Simulation summary

formula, space group, method, lowest zone-centre optic mode frequency (negative when imaginary) [cm⁻¹]
Na2ThPbSeS3, "Pm, #6", HSE06 hybrid DFT, 35.26